{"compound": "BeZn3Se2S2", "space_group": "Cmm2", "method": "GLLB-SC", "conduction-band effective mass [m0]": 0.21}
{"compound": "FeCu8", "space_group": "I4/mmm", "system": "(110) surface, 10.7 Å film", "method": "HSE", "remark": "not the ground state", "total magnetic moment per atom [μB per atom]": 0.37}
{"compound": "Mg₂CdHgTe₄", "space_group": "Amm2", "system": "bismuth substituting for tellurium (BiTe) (next to 1 Cd, 1 Hg and 2 Mg), 1 out of 16", "method": "LDA", "remark": "doubtful: it includes the strain energy of another functional's geometry", "energy of substitution [eV]": 2.13}
{"compound": "SrRh₂P₂", "space_group": "I4/mmm", "system": "arsenic substituting for phosphorus (AsP), 1 out of 10", "method": "optB86b-vdW", "density of states within about 0.4 eV of the Fermi energy [states/eV per atom]": 0.659}